Computed values

formula & system & method & remark & E_kin,⊥ of the O atom at 4.74 fs [eV] & E_kin,⊥ of the O atom at 10.08 fs [eV] & E_kin,⊥ of the O atom at 15.48 fs [eV] & E_kin,⊥ of the O atom at 23.62 fs [eV] & E_kin,⊥ of the O atom at 34.92 fs [eV] & E_kin,⊥ of the O atom at 45.81 fs [eV] \\
\hline
unterminated amorphous HfO2 & recoil ejection of O from the surface, O atom 1.21 Å below the topmost atom, with 3 O-Hf bonds to the surface, 11.13 eV recoil along the outward surface normal, 1.19 nm² cell, 0 K, single trajectory & r²SCAN molecular dynamics & a learned potential made the glass & 9.71 & 6.74 & 4.24 & 2.47 & 1.69 & 1.20 \\